Computed values

## Zr6Sb2N (space group C2/m), (010) surface
DFT (r2SCAN) results
surface energy γ: 1.70 J/m2